Simulation summary

| Compound | Symmetry | System | Functional | Remark | Result |
|---|---|---|---|---|---|
| CsRbNaAs | P63mc | pressure: 1 GPa | HSE06 hybrid DFT | doubtful: two programs disagree under PBEsol | hole mass (harmonic mean over directions) 1.028 m_e |
| In3GaS4 | Cm | -2% isotropic strain within the (100) plane | HSE06+D3(BJ) | - | calculated band gap 2.2 eV |
| Rb2PuCl6 | P-3m1 | - | DFT (PBEsol) | doubtful | mean electron mass 2.99 electron masses |
| Sr2N | R-3m | constrained to the Ba2N lattice | DFT-LDA | - | density of states within about 0.2 eV of the Fermi level 0.328 states/eV per atom; mean Fermi velocity 4.819 10⁵ m/s |
| C10F8 | P21/c | - | DFT-LDA | - | calculated smallest direct gap 2.945 eV |
| HfTi3MoS10 | P3m1 | constrained to the HfTi3MoSe10 lattice | rev-vdW-DF2 | - | mean distance to the nearest neighbour 2.477 Å; mean distance from the S site to its 3 nearest neighbours 2.477 Å |
| PtCo2Cu2Al5 | C2/m | - | r2SCAN meta-GGA | - | density of states within about 0.2 eV of the Fermi level 0.354 states/eV per atom |
| ZrTi2Se6 | C2/m | - | r2SCAN+D3(BJ) | - | lattice constant a 16.23 Å; lattice constant b 3.631 Å; lattice constant c 7.563 Å; density 5.130 g/cm³; mean distance to the nearest neighbour 2.565 Å; β of the conventional cell 106.3 ° |